compound	case	functional	remark	result
*CCHCHCHCHC + *O → *CCHCHCCHC + *OH on Ru(10-11)	-	rev-vdW-DF2	this method missed its lab check	Ea relative to separately adsorbed reactants 1.38 eV
reaction MoO2(acac)2(g) + 9 H2(g) → Mo(s) + 5 C2H4(g) + 6 H2O(g)	acac: acetylacetonate	RPBE//rev-vdW-DF2	this method missed its lab check, putting depositions too far uphill	ΔE_elec of reaction -0.13 eV; ΔrG at 200 °C, pi = 1 bar for every gas -0.87 eV; ΔrG at 300 °C, pi = 1 bar for every gas -1.27 eV; ΔrG at 400 °C, pi = 1 bar for every gas -1.62 eV